crystal, system, method, remark, Hirshfeld moment of Re [μB], net spin moment [μB]
one Re atom on free-standing graphene with a six-atom hole (one ring) whose 6 rim atoms are replaced by O, at the transition state for passing through, r2SCAN+rVV10, the spin state depends on the k-mesh, 4.99, 5.27